crystal; system; theory; result
[CrF4]²⁻ dianion in the aqueous phase; square planar, quintet; B3LYP-D4/C-PCM with no outer waters; "zero point energy EZP 15.5 kJ/mol; harmonic Cr–ligand symmetric stretching frequency 421 cm^-1; coordination number of the Cr center 4"
[LaF5]²⁻ dianion in the aqueous phase; TBPY-5 geometry, singlet spin state; B3LYP-D4/C-PCM with no outer waters; "zero point energy EZP 12.2 kJ/mol; harmonic La–ligand symmetric stretching frequency 362 cm^-1; coordination number of the La center 5"
aqueous [MoO2(O2)2]²⁻; "roughly pentagonal pyramidal, singlet, ligand bound by 4 O; ligand, in any protonation state: peroxide"; B3LYP-D4/C-PCM with no outer waters; "zero point energy EZP 42.9 kJ/mol; coordination number of the Mo center 6"
[RuF6]³⁻ in aqueous solution; spin-1/2 octahedral complex; B3LYP-D4/C-PCM with no outer waters; "zero point energy EZP 24.2 kJ/mol; harmonic Ru–ligand symmetric stretching frequency 474 cm^-1; coordination number of the Ru center 6"
C3H3NS in water; "singlet; ligand, in any protonation state: thiazole"; B3LYP-D4/C-PCM with no outer waters; zero point energy EZP 144.3 kJ/mol
C7H3NO4²⁻(aq); "singlet; ligand, in any protonation state: dipicolinate"; B3LYP-D4/C-PCM with no outer waters; zero point energy EZP 243.1 kJ/mol
[GaF6]³⁻ in aqueous solution; S = 0 state in an octahedral environment; B3LYP-D4/C-PCM with no outer waters; "zero point energy EZP 26.1 kJ/mol; harmonic Ga–ligand symmetric stretching frequency 467 cm^-1; coordination number of the Ga center 6"
aqueous-phase [Cu(C3H3N2)2]−; "linear, singlet, ligand bound by 2 ring N; ligand, in any protonation state: pyrazole"; B3LYP-D4/C-PCM with no outer waters; "zero point energy EZP 313.9 kJ/mol; coordination number of the Cu center 2"